hydrogenated amorphous silicon carbonitride (SiCN:H) with 39% H (modelled as Si36N22C28H54), reaction Si-H + HBr → Si-Br + H2 of one molecule with one Si-H bond, at one 1.47 Å bond picked as typical, with the attacked Si bonded to 1 H and 3 N, and the leaving H to 1 Si, with the molecule beside it, before it reacts by r2SCAN+rVV10 (remark: the glass is a bond-switching model) => separation between the Si under attack and the departing H 1.47 Å, separation between the Si under attack and the incoming molecule's Br 5.07 Å, distance d(Br–H) between the molecule's Br and the H being transferred 1.47 Å, distance between the leaving H and the transferred H 4.30 Å
hydrogenated a-SiC containing 42 atom % H (Si40C44H60 supercell), reaction Si-H + H2 → Si-H + H2 of one molecule with one Si-H bond, at one 1.48 Å bond picked as typical, with the attacked Si bonded to H at 1.48, C at 1.84, C at 1.88 and C at 1.95 Å, and the leaving H to 1 Si, with the molecule beside it, before it reacts by r2SCAN+rVV10 (remark: the glass is a bond-switching model) => separation between the Si under attack and the departing H 1.48 Å, distance between the attacked Si and the attacking H of the molecule 3.78 Å, interatomic distance between the reacting molecule's attacking H and the migrating H 0.75 Å, distance between the leaving H and the transferred H 2.47 Å
a-SiN:H ([H] = 20 at.%, cell composition Si44N62H26), reaction Si-H + HBr → Si-Br + H2 of one molecule with one Si-H bond, at one 1.48 Å bond picked for a low product, with the attacked Si bonded to 1 H and 3 N, and the leaving H to 1 Si, with the molecule beside it, before it reacts by r2SCAN+rVV10 (remark: the glass is a bond-switching model) => separation between the Si under attack and the departing H 1.48 Å, separation between the Si under attack and the incoming molecule's Br 4.45 Å, distance d(Br–H) between the molecule's Br and the H being transferred 1.48 Å, distance between the leaving H and the transferred H 4.31 Å